DFT results

At the rev-vdW-DF2 level, Al(CH₃)₂Cl on Al/Rh-terminated RhAl(110) with 3.0 preadsorbed CH₂CHCH₂ per nm² (simulation cell of 1.01 nm² in the surface plane) shows a shortest interfacial Al–Rh bond, adsorbate Al to surface Rh of 2.58 angstrom, a shortest interfacial Cl–Rh bond, adsorbate Cl to surface Rh of 2.55 angstrom, a d_max(Al-C) within the adsorbate of 2.00 angstrom and an intramolecular Al–Cl bond length of the adsorbed species of 2.35 angstrom.